DFT results

A neutral Cs vacancy in rock-salt CsCl (Fm-3m) (32-atom cell) was studied in RPBE (remark: doubtful: the moment doesn't fit the electron count, so bands are partly filled on this k-mesh), where its net spin magnetisation per cell equals 0.881 μ_B and its maximum spin magnetic moment on a single atom equals 0.114 μ_B.
Within SevenNet-l3i5+D3(BJ) (machine-learned potential), HfS₂Se₄Sn₂ (Cm, no. 8) is found to have a ΔHf of -0.8 eV atom⁻¹.
The (010) surface of TiGe2 (Immm) (3.5 Å film) was studied in PBEsol (remark: doubtful), where its DOS within ~0.2 eV of EF equals 0.251 states/eV per atom.
O₄TiZr (P2/c, no. 13) was studied in PBE, where its D_calc equals 4.277 g/cc, its average nearest-neighbor distance equals 1.964 Å, its a-axis lattice constant equals 5.520 Å, its cell parameter along the b axis equals 5.536 Å, its lattice parameter c equals 5.834 Å and its conventional unit cell angle β equals 117.8 °. When O4TiZr (orthorhombic, Pbcn) is measured, the density is 5.15 g/cm³ (theoretical density from unit cell).
Within PBEsol, the (110) surface of rock-salt TiC (Fm-3m) (6.1 Å film) (remark: doubtful: it includes the strain energy of another functional's geometry) is found to have a surface energy γ of 3.8 J m⁻². In the lab, TiC (Fm-3m) shows a mean surface energy of 1.19 J/m² (face).
GeO₈Si₂Sn (P1, no. 1) was studied in rigid-ion Morse (force field), where its Debye temperature from elastic wave velocities equals 301.1 K.
Within PBE, TaW (Cmmm, no. 65) is found to have a DOS within ~0.2 eV of EF of 0.756 states/eV per atom and a ⟨vF⟩ of 6.276 10⁵ m/s.
Within LDA, C₂₇InSi₂₆ (F-43m, no. 216) (remark: doubtful: the moment doesn't fit the electron count, so bands are partly filled on this k-mesh) is found to have a maximum spin magnetic moment on a single atom of 0.081 μ_B.
Within PBEsol, the (10-10) surface plane of N₃TiZr₂ (P-3m1, no. 164) (8.2 Å film) is found to have a DOS within ~0.2 eV of EF of 0.551 states/eV per atom.
The point defect Liᵢ⁰ in Ge₂SiSn (P3m1, no. 156) (36-atom cell) was studied in PBEsol, where its DOS within ~0.4 eV of EF equals 0.140 states/eV per atom.
Within PET-OMAD-S (machine-learned potential), the (110) surface plane of GeRu (Pm-3m, no. 221) (12.7 Å film) is found to have a surface energy γ of 1.3 J m⁻².
AsLi₆O₈P (Pm, no. 6) was studied in PBE, where its volume equals 10 Å³/atom.